Formula, Space group, System, Theory, Result
InGa2AlSe4, "P3m1, No. 156", "biaxial ε_∥ = +2%, (0001) plane", LDA, calculated min. direct gap 0.260 eV
AlGaV2Se8, "C2, No. 5", "biaxial ε_∥ = -0.75%, (001) plane", PBE0+D3(BJ)-ATM, calculated band gap 1.6 eV
Ca2In2O5, "Ima2, No. 46", -, r2SCAN, calculated min. direct gap 1.427 eV
Fe3CoNi, "Fmm2, No. 42", "biaxial ε_∥ = -3.6%, (100) plane", MEAM (force field), mean atomic volume 12 Å³ per atom